rVV10 run on CdNiCl4 [C2/m, No. 12], +2.4% uniaxial strain along [010], other dimensions held finished: nearest-neighbor distance averaged over all atoms = 2.487 Å, smallest first-neighbour distance of chlorine = 2.428 Å, largest Cl–ligand distance in the first coordination shell = 2.665 Å
DFT-r2SCAN run on HfNbCr2Mo4 [P4/mmm, No. 123], on the lattice of HfNbW2Mo4 finished: nearest-neighbor distance averaged over all atoms = 2.765 Å, mean distance between the chromium site and the 8 closest atoms = 2.775 Å
PBE+D3(BJ) run on SnSb2O6 [R3, No. 146], +1.5% uniaxial strain along [11-20], other dimensions held finished: nearest-neighbor distance averaged over all atoms = 2.047 Å, smallest first-neighbour distance of tin = 2.062 Å, largest Sn–ligand distance in the first coordination shell = 2.213 Å
DFT-PBEsol run on Zn2In2O5, 2D form finished: nearest-neighbor distance averaged over all atoms = 2.122 Å, out-of-plane distance between the outermost atoms = 9.369 Å, unit-cell parameter a = 3.210 Å, mean distance between the zinc site and the 6 closest atoms = 2.187 Å
DFT (LDA) run on ordered Sc0.5Al0.5N [P-6m2, No. 187], +1.5% shear strain between [1-100] and [0001] finished: nearest-neighbor distance averaged over all atoms = 2.018 Å, smallest first-neighbour distance of scandium = 2.018 Å, largest Sc–ligand distance in the first coordination shell = 2.151 Å
DFT-PBEsol run on HgCoOSe [P3m1, No. 156] (remark: not the ground state) finished: nearest-neighbor distance averaged over all atoms = 2.188 Å, unit-cell parameter a = 2.961 Å, cell length c = 8.921 Å, mean distance between the cobalt site and the 3 closest atoms = 1.830 Å
DFT-PBEsol run on TiIr3O8 [C2/m], +3.6% uniaxial strain along [010], other dimensions held finished: nearest-neighbor distance averaged over all atoms = 1.977 Å, smallest first-neighbour distance of oxygen = 1.971 Å, largest O–ligand distance in the first coordination shell = 2.040 Å
DFT-PBE run on TiNbMo2 [C2/m, No. 12], +4.5% shear strain between [001] and [010] finished: nearest-neighbor distance averaged over all atoms = 2.692 Å, smallest first-neighbour distance of titanium = 2.692 Å, largest Ti–ligand distance in the first coordination shell = 3.267 Å
DFT-r2SCAN run on Hg4Se3Te [P3m1], on the lattice of Cd4Se3Te finished: nearest-neighbor distance averaged over all atoms = 2.683 Å, mean distance between the mercury site and the 4 closest atoms = 2.706 Å
DFT-PBEsol run on Sn3C2Ge [P63mc], +3% biaxial strain in the (11-20) plane, other dimensions held finished: nearest-neighbor distance averaged over all atoms = 2.297 Å, smallest first-neighbour distance of germanium = 2.562 Å, largest Ge–ligand distance in the first coordination shell = 2.748 Å
DFT-PBEsol run on w-BN [P63mc], +2% biaxial strain in the (11-20) plane, other dimensions held finished: nearest-neighbor distance averaged over all atoms = 1.571 Å, smallest first-neighbour distance of boron = 1.571 Å, largest B–ligand distance in the first coordination shell = 1.608 Å
DFT-PBEsol run on Tl2DyCuCl6 [Fm-3m], on the lattice of Cs2DyCuCl6 finished: nearest-neighbor distance averaged over all atoms = 2.730 Å, mean distance between the thallium site and the 12 closest atoms = 3.627 Å
DFT-PBEsol run on Be [P6_3/mmc, No. 194], +1.6% biaxial strain in the (0001) plane, other dimensions held finished: nearest-neighbor distance averaged over all atoms = 2.219 Å, smallest first-neighbour distance of beryllium = 2.219 Å, largest Be–ligand distance in the first coordination shell = 2.293 Å
DFT-PBEsol run on Fe2Co2Ni [I4mm, No. 107], +2.4% shear strain between [110] and [001] finished: nearest-neighbor distance averaged over all atoms = 2.374 Å, smallest first-neighbour distance of iron = 2.378 Å, largest Fe–ligand distance in the first coordination shell = 2.808 Å
r2SCAN+D3(BJ) run on MoTe2 [P21/m], +1% uniaxial strain along [010], other dimensions held finished: nearest-neighbor distance averaged over all atoms = 2.737 Å, smallest first-neighbour distance of tellurium = 2.700 Å, largest Te–ligand distance in the first coordination shell = 2.824 Å
DFT-PBE run on Sb2GaP2As [Cm, No. 8], on the lattice of In2GaP2As finished: nearest-neighbor distance averaged over all atoms = 2.510 Å, mean distance between the antimony site and the 4 closest atoms = 2.780 Å
DFT-PBEsol run on Sr2CaGa3Sn3H3 [R3, No. 146] (remark: doubtful) finished: nearest-neighbor distance averaged over all atoms = 2.162 Å
DFT (LDA) run on ordered Mg0.4Zn0.6O [Cm, No. 8], +1.5% uniaxial strain along [100], other dimensions held finished: nearest-neighbor distance averaged over all atoms = 1.957 Å, smallest first-neighbour distance of zinc = 1.958 Å, largest Zn–ligand distance in the first coordination shell = 1.970 Å
DFT-PBEsol run on WMo5C6 [Amm2, No. 38], -1.5% uniaxial strain along [001], other dimensions held finished: nearest-neighbor distance averaged over all atoms = 2.169 Å, smallest first-neighbour distance of molybdenum = 2.167 Å, largest Mo–ligand distance in the first coordination shell = 2.180 Å
DFT-PBEsol run on Ag2H6SeSO10 [P1], on the lattice of Na2H6SeSO10 finished: nearest-neighbor distance averaged over all atoms = 1.354 Å, mean distance between the silver site and the 6 closest atoms = 2.478 Å
DFT-PBEsol run on ordered Ga0.75Al0.25N [Pm, No. 6], -2.25% biaxial strain in the (001) plane, other dimensions held finished: nearest-neighbor distance averaged over all atoms = 1.891 Å, smallest first-neighbour distance of gallium = 1.908 Å, largest Ga–ligand distance in the first coordination shell = 1.934 Å
DFT-r2SCAN run on Y2CdP2Br2 [R3m, No. 160], +1.5% biaxial strain in the (0001) plane, other dimensions held finished: nearest-neighbor distance averaged over all atoms = 2.697 Å, smallest first-neighbour distance of phosphorus = 2.415 Å, largest P–ligand distance in the first coordination shell = 2.721 Å
DFT-PBEsol run on Ta2MoCo9 [R-3m, No. 166], +1.6% uniaxial strain along [0001], other dimensions held finished: nearest-neighbor distance averaged over all atoms = 2.462 Å, smallest first-neighbour distance of molybdenum = 2.532 Å, largest Mo–ligand distance in the first coordination shell = 2.549 Å
DFT-PBEsol run on Nb2CO2, sheet, +1% biaxial strain in its plane finished: nearest-neighbor distance averaged over all atoms = 2.111 Å, out-of-plane distance between the outermost atoms = 4.572 Å, smallest first-neighbour distance of niobium = 2.089 Å, largest Nb–ligand distance in the first coordination shell = 2.195 Å